Calculated properties

Formula & Space group & Case & Functional & Remark & Result & measured \\
\hline
orthorhombic lanthanum titanium trioxide & - & - & HSE & - & calculated E$_g$^dir 2.05 eV; density ρ 6.26 g/cm³; energy above the convex hull of competing phases -38 meV per atom & band gap 0.2 eV (orthorhombic perovskite, Mott gap) \\
Nb$_3$P$_4$ & Cm & - & r2SCAN+rVV10 & - & atomic volume 16 Å3/atom & - \\
InCrO$_3$ & R3c & - & r²SCAN & - & density ρ 6.50 g/cm³; energy above the convex hull of competing phases 50 meV per atom; cohesive energy 4.97 eV atom⁻¹ & - \\
Ta$_2$MnB$_4$ & Immm & - & r2SCAN with spin-orbit coupling in second variation & - & orbital moment m$_L$ of the most magnetic atom calculated with r²SCAN 0.067 μ_B & - \\
Cu3Ga2P4 & Pm & - & r2SCAN+rVV10 & - & atomic volume 17 Å3/atom & - \\
Mg$_2$Nb$_3$W$_5$ & R$\bar{3}$m & - & r²SCAN & - & atomic volume 17 Å3/atom & - \\
Hg2AsBr & I-42d & (101) surface & r2SCAN+rVV10 & - & surface energy per unit area 0.2 J/m² & - \\
Ho2Rh3Ge5 & Ibam & (121) surface & r²SCAN & - & surface energy per unit area 1.3 J/m² & - \\
Mg$_3$FeRu$_3$Sb$_2$TeO$_{20}$ & Cmm2 & - & r²SCAN & - & atomic volume 11 Å3/atom & - \\
BaSO4 & Cmcm & - & HSE & - & calculated E$_g$^dir 6.79 eV; calculated band-gap energy (incl. SOC) 6.79 eV & - \\
Ba$_2$MoSnAs$_4$ & Pnma & - & r²SCAN & - & atomic volume 32 Å3/atom & - \\
LiCa$_6$Ni$_3$O$_{12}$ & R32 & double counting: following, kelvin: 600 & r2SCAN+DMFT at 600 K, paramagnetic & probably too wide & energy gap from paramagnetic DMFT 1.8 eV & - \\
Mn$_2$In & I4/mmm & - & r²SCAN & - & atomic volume 17 Å3/atom & - \\
NaZnBi & P4/nmm & - & r²SCAN & - & density ρ 6.36 g/cm³; energy above the convex hull of competing phases 7 meV per atom; Fermi-level density of states 0.12 per eV per atom & - \\
vanadium(III) oxyfluoride (VOF) & P$\bar{1}$ & - & r2SCAN+U & - & shear modulus 80 GPa; Young's modulus E 208 GPa & - \\
zirconium(III) nitride (ZrN) & P6$_3$/mmc & - & GGA-PBEsol & - & shear modulus 127.7 GPa; Young's modulus E 326 GPa & ZrN (cubic rocksalt, Fm-3m): shear modulus 157 GPa; ZrN (fcc, Fm-3m): Young's modulus 510 GPa \\
Ti4Mn & R-3c & - & r²SCAN & - & shear modulus 31 GPa; Young's modulus E 84 GPa & - \\
Ti$_2$MnFeRu$_4$ & P4/mmm & - & r²SCAN & - & total magnetic moment per atom 0.9 μB/atom & - \\
YNiO(BO$_3$) & P1 & - & r2SCAN+U & - & largest atomic magnetic moment 1.66 μ_B; saturation magnetisation μ_0M_s 0.00 T; energy of the lowest non-ferromagnetic order relative to the ferromagnetic state -78 meV per magnetic atom & - \\
SrNi$_6$PtAl$_6$O$_{18}$ & R$\bar{3}$ & - & HSE & - & atomic volume 10 Å3/atom & - \\
Al$_2$RuVO$_6$ & P$\bar{1}$ & - & r2SCAN+U & - & density ρ 4.79 g/cm³; energy above the convex hull of competing phases 117 meV per atom & - \\
Ba2C & C2/m & - & r²SCAN & - & largest atomic magnetic moment 0.47 μ_B; saturation magnetisation μ_0M_s 0.00 T; abs((N_↑ − N_↓)/(N_↑ + N_↓)) at E$_F$ 0.00 %; energy of the lowest non-ferromagnetic order relative to the ferromagnetic state -44.4 meV per magnetic atom & - \\
TlInAs$_2$ & Cmmm & - & r2SCAN+rVV10 & - & E$_f$ -0.1 eV atom⁻¹ & - \\
dhcp cobalt metal & - & - & r²SCAN & - & total magnetic moment per atom 1.8 μB/atom & Co (fcc, Fm-3m): saturation moment per atom 1.7 μB (approximate value) \\